First-principles data

formula & symmetry & system & theory & result \\
\hline
L12 VRh$_3$ & - & $\mathrm{W_{V}}$ defect, substituted fraction x = 1/8 & r2SCAN+SOC & ΔE$_{sub}$ 0.63 eV \\
Sr$_2$AsCl & R$\bar{3}$m, rhombohedral & (11$\bar{2}$0) facet, slab thickness = 4.5 Å & r2SCAN & E$_{surf}$ 0.64 J/m² \\